1. SnCdS2 (R-3m), cell parameters taken from SnHgS2: MACE-MPA-0 (machine-learned potential) minimum optical phonon frequency ω_min at the Γ point (imaginary modes negative) 27.37 cm⁻¹